First-principles data

We ran MS2 on cubic Ir2BeGa in Fm-3m and found that its enthalpy of formation is -0.49 eV/atom.
When triclinic Ca4MgAl2Si3O14 in P1 is calculated with r²SCAN+rVV10, the enthalpy of formation is -3.30 eV/atom.
When LiCu8Al27As18Se18 in P-4m2 is calculated with r²SCANh, the enthalpy of formation is -0.75 eV/atom.
When triclinic Mg12CTe8Se4 in P1 (no spin) is calculated with r²SCAN+rVV10, the enthalpy of formation is -0.90 eV/atom.
We ran DFT (r2SCAN) on orthorhombic Ca4(CN2)N2 in Pnma and found that its enthalpy of formation is -1.01 eV/atom.
When tetragonal TaCd8Zn7Si16P32 in I-4 is calculated with DFT (r2SCAN), the enthalpy of formation is -0.30 eV/atom.
We ran DFT (r2SCAN) on rhombohedral Cs2K7 in R-3m and found that its enthalpy of formation is 0.02 eV/atom.
We ran DFT (r2SCAN) on Ti8ON7 in Fm-3m and found that its enthalpy of formation is -2.05 eV/atom.
We ran r²SCAN+rVV10 on tetragonal KCdAs in P4/nmm and found that its enthalpy of formation is -0.56 eV/atom.
When triclinic ScCd8Ga7P8S8 in P1 is calculated with r²SCANh, the enthalpy of formation is -0.70 eV/atom.
When tetragonal LaHfPt in I4/mmm is calculated with DFT (r2SCAN), the enthalpy of formation is -0.82 eV/atom.
When monoclinic LaIn8Ga16Al7O48 in C2 is calculated with r²SCANh, the enthalpy of formation is -2.31 eV/atom.
We ran DFT (r2SCAN) on orthorhombic Gd2SiO5 in Pnma and found that its enthalpy of formation is -3.48 eV/atom.
We ran r²SCAN+rVV10 on UPt8 in I4/mmm and found that its enthalpy of formation is -0.43 eV/atom.
We ran r²SCAN+rVV10 on tetragonal Ca2OSe in P4/nmm and found that its enthalpy of formation is -2.73 eV/atom.
We ran DFT (r2SCAN) on triclinic Al7RuW12O48 in P1 and found that its enthalpy of formation is -2.50 eV/atom.
We ran r²SCANh on tetragonal Be15SnSi16As32 in I-4 and found that its enthalpy of formation is -0.26 eV/atom.
When Sr2MgGa3 in Cm is calculated with DFT (r2SCAN), the enthalpy of formation is -0.44 eV/atom.
When tetragonal La5PTe4 in I4/mmm is calculated with r²SCAN+rVV10, the enthalpy of formation is -1.84 eV/atom.
When tetragonal SrV4O9 in P4/n is calculated with r²SCAN+rVV10, the enthalpy of formation is -2.81 eV/atom.
We ran DFT (r2SCAN) on tetragonal Cu2InBS4 in I-4 and found that its enthalpy of formation is -0.52 eV/atom.
We ran hybrid DFT (HSE06) on Mg4ZnSe5 in P21 and found that its enthalpy of formation is -1.30 eV/atom.
When tetragonal YAu2Si2 in I4/mmm is calculated with DFT (r2SCAN), the enthalpy of formation is -0.59 eV/atom.
We ran DFT (r2SCAN) on monoclinic In6S7 in P21/m and found that its enthalpy of formation is -0.71 eV/atom.
When monoclinic Y7Ni4ScF32 in Cm is calculated with r²SCAN+U, the enthalpy of formation is -3.83 eV/atom.
We ran hybrid DFT (HSE06) on cubic La8GaAl7O24 in Pm-3m and found that its enthalpy of formation is -3.35 eV/atom.
We ran DFT (PBEsol) on triclinic Sr3PrMg8(PO4)8 in P1 and found that its enthalpy of formation is -2.73 eV/atom.
When tetragonal Ti3ReTc2 in P4/mmm is calculated with DFT (r2SCAN), the enthalpy of formation is -0.50 eV/atom.
We ran HSEsol on triclinic Ba7PbAs16S32 in P1 and found that its enthalpy of formation is -0.73 eV/atom.
When orthorhombic CaAl2Se2S2 in Fddd (no spin) is calculated with r²SCAN+rVV10, the enthalpy of formation is -1.52 eV/atom.
When LiLaTiO4 in P4/nmm is calculated with hybrid DFT (HSE06), the enthalpy of formation is -3.18 eV/atom.
We ran DFT (r2SCAN) on Sr2CaReO6 in P21/c and found that its enthalpy of formation is -2.76 eV/atom.